Calculated properties

Within PET-OMat-S (machine-learned potential), Ir4CuGa3 [I4/mmm] is found to have a bulk modulus of 219 GPa.

Within rVV10, Bi2 In3 S6 Sb1 [Cm, #8] is found to have a bulk modulus of 31 GPa.